Calculated properties

clean (100)-oriented MgO surface, surface Mg atom (bonded to 5 O, and to B of the adsorbate; level with the adsorbate-free surface's top heavy atom; one of 2 alike) beside reacted B2H6 (rearranged), adsorbate coverage of 0.71 per nm² / HSE06 ΔSCF on r²SCAN+rVV10 geometries (remark: its lab check passed, but had no case like this; other products may be lower) / Mg 2p3/2 core-level shift with respect to the substrate line: 0.80 eV